[r²SCAN] telluropalladinite (Pd9Te4), (110)-oriented surface, 3 Pd termination above Pd: electron work function = 4.75 eV
[r²SCAN] rhombohedral Zr3O [R-3c, no. 167], (11-23)-oriented surface, O termination above 3 Zr: electron work function = 3.61 eV
[r²SCAN] Sc6Zr2N [C2/c], (110) surface, ending in Sc over Sc2N: electron work function = 3.01 eV
[r²SCAN] Y2Ru2Si2C [C2/m], (001) surface, ending in half a plane of C over Y: electron work function = 3.25 eV
[r²SCAN] Ti4CrC5 [R-3m], (10-11) surface, ending in half a plane of C over Ti, C, Ti, C and Cr: electron work function = 3.68 eV
[r²SCAN] tetragonal Y2MgSi2 [P4/mbm, no. 127], (100)-oriented surface, Mg termination above Si: electron work function = 3.89 eV
[r²SCAN] orthorhombic PtSnS [Pca21, no. 29], (120)-oriented surface, Pt termination above Sn2S2: electron work function = 4.93 eV
[r²SCAN] tetragonal SrRu2SiP [I4mm, no. 107], (101)-oriented surface, P termination above Ru: electron work function = 4.34 eV
[r²SCAN] orthorhombic Yb8Si11 [Imm2, no. 44], (011)-oriented surface, Si termination above YbSi: electron work function = 4.09 eV
[r²SCAN] orthorhombic SrMg2Ir [Cmcm, no. 63], (100)-oriented surface, SrMg2Ir termination above SrMg2Ir: electron work function = 3.19 eV
[r²SCAN] tetragonal Au2PdIn [P4/mmm, no. 123], (111)-oriented surface, Au2PdIn termination above Au2PdIn: electron work function = 4.74 eV
[r²SCAN] hexagonal Li4Ba [P63/mmc, no. 194], (10-11)-oriented surface, Li termination above Li and 2 Li: electron work function = 2.66 eV
[r²SCAN] La2Pd4P3 [I-4m2], (101) surface, ending in half a plane of La over Pd, La and P: electron work function = 2.97 eV
[r²SCAN] Sc2CuAu3 [P4mm], (001) surface, ending in Au over Sc: electron work function = 4.84 eV
[r²SCAN] La2NiGa10 [I4/mmm], (101) surface, ending in La over Ga: electron work function = 3.41 eV
[r²SCAN] LaNiSi2 [Cmcm], (010) surface, ending in half a plane of La over Si: electron work function = 2.15 eV
[r²SCAN] orthorhombic PrNi2In [Pmma, no. 51], (100)-oriented surface, Ni termination above PrNiIn: electron work function = 3.87 eV
[r²SCAN] orthorhombic TiMnSi2 [Pbam, no. 55], (110)-oriented surface, 2 Si termination above 2 Ti: electron work function = 4.16 eV
[r²SCAN] hexagonal Zr2RuAl3 [P63/mmc, no. 194], (10-11)-oriented surface, Zr termination above Al: electron work function = 4.21 eV
[r²SCAN] tetragonal SrMg4Ag2 [P42/mnm, no. 136], (110)-oriented surface, half a layer of Mg termination above Mg2Ag: electron work function = 3.60 eV
[r²SCAN] hexagonal ScCo3Si2 [P6/mmm, no. 191], (10-10)-oriented surface, Si termination above 2 Co: electron work function = 4.73 eV
[r²SCAN+rVV10] AgCoTe4 [C2/m], (20-1) surface, ending in Te over Ag: electron work function = 4.83 eV
[r²SCAN] monoclinic NiSi3P3 [P21, no. 4], (010)-oriented surface, half a layer of Si termination above Si and 2 Si: electron work function = 5.13 eV
[r²SCAN] TiTe [P63/mmc], (10-10) surface, ending in Te over 2 Ti: electron work function = 4.11 eV